Within SCAN+rVV10, a Ge-for-Si substitution (site 1 of 2) in tetragonal CaLaAg₄Si₄ (calcium lanthanum silver silicide) [No. 123] (1 out of 16) is found to have an electronic DOS in a window of about ±0.4 eV centered on the Fermi energy of 0.264 states/eV per atom.
Within PET-OMat-S (machine-learned potential), a neutral missing Ge atom (4-fold site) in tetragonal Ba₂Cu₄SnGe₃ (barium copper tin germanide) [No. 115] (30-site supercell, all Δμ = 0 relative to the elemental phases) is found to have an E_form of 0.94 eV.
The (100) surface of LaCuCoP2 [I-4m2] (5.9 Å film) was studied in rMS-RPBEl, where its workfunction equals 3.67 eV.
A Fe-for-In substitution in InP (indium phosphide) (1 out of 16) was studied in HSE06 (remark: doubtful: it includes the strain energy of another functional's geometry), where its energy of substitution equals 1.00 eV.
Within r2SCAN, the monoclinic RuSbAs (110) surface [No. 14] (12.4-Å-thick slab) (remark: doubtful: the gap is so narrow that the bands may be crossed or inverted) is found to have a theoretical electronic band gap of 0.07 eV.
A sheet of trigonal PbZnSeTe [No. 156] (1-layer) was studied in HSE06+D3, where its electron effective mass m* equals 0.23 mₑ.
orthorhombic Cs₃RbPt₂Bi₄ intermetallic [No. 38] was studied in r2SCAN, where its heat of formation equals -0.48 eV/atom.
Within r2SCAN, orthorhombic CsZnCd₃PAs₂ [No. 69] is found to have a harmonic average of the effective mass of holes over crystal directions of 0.284 mₑ.
A Te-for-I substitution (3-fold site) in monoclinic Cs₂Li₃I₅ (cesium lithium iodide) [No. 12] (x_Te = 20%) was studied in WC, where its net magnetic moment of the simulation cell (spin only) equals 1 μB and its maximum spin magnetic moment on a single atom equals 0.323 μB.
Neutral antisite Se on the W sublattice (site 2 of 3) in monoclinic TaW₃S₂Se₆ [No. 6] (24-atom simulation cell) was studied in HISS, where its electronic DOS in a window of about ±0.4 eV centered on the Fermi energy equals 0.092 states/eV per atom.
A neutral S self-interstitial in tetragonal HgIn₂S₄ (mercury indium sulfide) [No. 141] (28-site supercell, all Δμ = 0 relative to the elemental phases) was studied in PBEsol, where its E_form equals 1.39 eV.
Within PBEsol, orthorhombic YCo₂AlC (yttrium cobalt aluminum carbide) [No. 63] is found to have an elastic Debye temperature θ_D of 486.6 K.
Within HISS+SOC, monoclinic ZrSiS₄ [No. 10] is found to have a theoretical electronic band gap of 0.79 eV.
Within PBEsol, a neutral missing N atom (site 1 of 2) in triclinic Hf₂TiMo₃N₆ (hafnium titanium molybdenum nitride) [No. 1] (36-atom simulation cell) is found to have an electronic DOS in a window of about ±0.4 eV centered on the Fermi energy of 0.351 states/eV per atom.
Within HSE06, a (100) slab of monoclinic La₃IrPt₂ intermetallic [No. 12] (20.6-Å-thick slab) is found to have an electronic DOS in a window of about ±0.2 eV centered on the Fermi energy of 0.498 states/eV per atom.
Within PBEsol, a (100) film of Pd₇In intermetallic (roughly 8 Å in thickness, outermost In sites occupied by Cd) is found to have an electronic DOS in a window of about ±0.2 eV centered on the Fermi energy of 1.462 states/eV per atom.
Within PBEsol, P substituting for S (site 2 of 3) in Cu2CdSnS4 [Pmn21] (12.5% P) is found to have a theoretical ε(lowest unoccupied) − ε(highest occupied) of 0.000 eV.
Within BEEF-vdW, Hf10Ga6N [P-31m] (remark: doubtful: it includes the strain energy of another functional's geometry) is found to have a heat of formation of -0.61 eV/atom.
Neutral antisite Si on the Ge sublattice in orthorhombic Ti₃TaGe₂Si₆ [No. 21] (24-atom simulation cell) was studied in SCAN+rVV10, where its electronic DOS in a window of about ±0.4 eV centered on the Fermi energy equals 0.273 states/eV per atom.
A neutral O vacancy in LaYCu2O2Te2 [P4mm] (32-atom cell) was studied in PBE0, where its theoretical largest eigenvalue gap in the neighborhood of the Fermi level equals 1.690 eV and its theoretical ε(lowest unoccupied) − ε(highest occupied) equals 1.690 eV.
Within r²SCAN+D3(BJ)-ATM+SOC, a neutral missing Te atom in tetragonal Ta₄CuTe₄Se₄ [No. 119] (26-site supercell, all Δμ = 0 relative to the elemental phases) (remark: doubtful: it includes the strain energy of another functional's geometry) is found to have an E_form of 2.22 eV.
Sc4Pt2CuCd [C2/m] was studied in HSE06, where its theoretical electronic band gap equals 0.00 eV.
A Cu-for-Ir substitution in cubic Ir₃In₇ intermetallic [No. 229] (1 out of 12) was studied in r2SCAN, where its theoretical ε(lowest unoccupied) − ε(highest occupied) equals 0.000 eV.
Within PET-OMat-S (machine-learned potential), tetragonal BaMgCu intermetallic [No. 129] is found to have an elastic tensor component C44 of 9.45 GPa, a Poisson's ratio (Hill) of 0.285, a longitudinal sound velocity v_l (polycrystalline) of 2.885 km/s, a transverse elastic wave velocity in the polycrystal of 1.581 km/s and an elastic Debye temperature θ_D of 167.5 K.
rhombohedral GaSbS₂ [No. 166] was studied in PET-OMat-S (machine-learned potential), where its atomic volume equals 23.1 Å³/atom.
A sheet of monoclinic Hf₄VS₈Se₂ [No. 8] (1-layer) was studied in r²SCAN+D3(BJ) (remark: doubtful: the reference from which the result counts may be unsound), where its valence band maximum below the vacuum level equals 6.27 eV.
orthorhombic Ca₂Ag₂BiSb (calcium silver bismuth antimonide) [No. 26] was studied in HSE06, where its atomic volume equals 26.0 Å³/atom.
Within HSE06, triclinic TiHf₂NbO₈ (titanium hafnium niobium oxide) [No. 1] is found to have an electronic DOS in a window of about ±0.4 eV centered on the Fermi energy of 0.063 states/eV per atom, a spin polarization around the Fermi energy of 76.75 % and a maximum spin magnetic moment on a single atom of 0.677 μB.
A (110) slab of tetragonal La₂AuGe (lanthanum gold germanide) [No. 123] (10.3-Å-thick slab) was studied in r²SCAN+SOC (remark: doubtful: it includes the strain energy of another functional's geometry), where its surface energy σ equals 0.74 J/m2.
Within HSE06, triclinic Be₄Sn₄P₄Bi₃Sb [No. 1] is found to have a crystallographic density D_x of 5.938 g/cm³, an average nearest-neighbor distance ⟨d_NN⟩ of 2.356 Å, a lattice parameter a of 7.060 Å, a b-axis lattice constant of 7.068 Å, a unit cell dimension c of 8.203 Å and a mean Bi–neighbor distance (2 nearest neighbors) of 2.542 Å.
A Cd-for-Cu substitution in tetragonal BeCu₂SiS₄ [No. 121] (1 out of 10) was studied in HSE06, where its theoretical largest eigenvalue gap in the neighborhood of the Fermi level equals 2.534 eV and its theoretical ε(lowest unoccupied) − ε(highest occupied) equals 0.000 eV.
Within r²SCANh, monoclinic Bi₄STeSe₄ [No. 8] (remark: doubtful: it includes the strain energy of another functional's geometry) is found to have a mixing energy relative to Bi₄STe₅ and Bi₄SSe₅ in the Cm structure of -3.202 meV per atom.